Calculated properties

We ran r2SCAN-L on GaY₄PS₂ (P2/m) and found that its DOS within ~0.2 eV of EF is 0.240 states/eV per atom.
We ran DFT (r2SCAN) on L12 Pt3Ag (Pm-3m) (+0.8% uniaxial strain along [001]) (remark: doubtful) and found that its DOS within ~0.2 eV of EF is 0.884 states/eV per atom.
When Hf3MoN (Pm-3m) is calculated with r2SCAN+SOC, the DOS within ~0.2 eV of EF is 0.493 states/eV per atom.
When Ga₄Pt₂CaSr (Amm2) is calculated with hybrid DFT (HSE06), the DOS within ~0.2 eV of EF is 0.377 states/eV per atom.
When RhW₄ (I4/m) is calculated with DFT (r2SCAN), the DOS within ~0.2 eV of EF is 0.992 states/eV per atom.
We ran hybrid DFT (HSE06) on Ni₄PdPt (F4̄3m) (in the unit cell of MnPdNi₄) and found that its DOS within ~0.2 eV of EF is 0.409 states/eV per atom, its spin polarization near EF is -53.68 % and its maximum site-projected spin moment is 0.893 μ_B.
When L10 FeNi (P4/mmm) (+1.5% (110) biaxial strain) is calculated with DFT (r2SCAN), the DOS within ~0.2 eV of EF is 0.617 states/eV per atom, the spin polarization near EF is -51.72 % and the maximum site-projected spin moment is 2.963 μ_B. Experiment gives unstrained Fe0.5Ni0.5 (alloy, Fm-3m) an ordered moment of 2.6 μB (for Fe, neutron diffraction and magnetometry).
We ran MGGAC on ZnNi₃Si₂ (P6/mmm) and found that its DOS within ~0.2 eV of EF is 0.432 states/eV per atom.
When Ag₃Sb (Pmmn) is calculated with hybrid DFT (HSE06), the DOS within ~0.2 eV of EF is 0.139 states/eV per atom.
We ran DFT (PBEsol) on Al2LaZn3 (P6/mmm) and found that its DOS within ~0.2 eV of EF is 0.501 states/eV per atom, its shear modulus (VRH average) is 47.35 GPa, its Hill Young's modulus EH is 117.9 GPa, its C11 is 127.6 GPa, its C12 is 45.71 GPa and its C13 is 46.92 GPa.
When LaMg₄Si₃ (P4/mmm) is calculated with DFT (r2SCAN), the DOS within ~0.2 eV of EF is 0.291 states/eV per atom.
We ran r2SCAN-L on Au₄Ti (I4/m) (+0.75% strain applied along the [100] axis) and found that its DOS within ~0.2 eV of EF is 0.731 states/eV per atom, its E(ε) − E(0) is 0.212 meV atom⁻¹ and its σ_uniaxial (tensile > 0) is 0.527 GPa.
We ran optB86b-vdW on Ba2Au (P-3m1) and found that its DOS within ~0.2 eV of EF is 0.830 states/eV per atom and its mean Fermi velocity ⟨vF⟩ is 4.252 10⁵ m/s.
When ScGe (Cmcm) ((001) biaxial strain, ε∥ = +1.6%, ε⊥ = 0) is calculated with hybrid DFT (HSE06), the DOS within ~0.2 eV of EF is 0.389 states/eV per atom, the mean Fermi velocity ⟨vF⟩ is 5.860 10⁵ m/s, the E(ε) − E(0) is 7.022 meV atom⁻¹ and the mean in-plane normal stress in the tension-positive convention is 3.527 GPa.
We ran DFT (PBEsol) on ZnAgMg (I4mm) and found that its DOS within ~0.2 eV of EF is 0.251 states/eV per atom, its mean Fermi velocity ⟨vF⟩ is 11.51 10⁵ m/s, its shear modulus (VRH average) is 27.29 GPa, its Hill Young's modulus EH is 73.13 GPa, its C11 is 88.57 GPa and its C12 is 80.98 GPa.
We ran r2SCAN+rVV10 on In₄Au₂Cu (R3̄m) and found that its DOS within ~0.2 eV of EF is 0.363 states/eV per atom.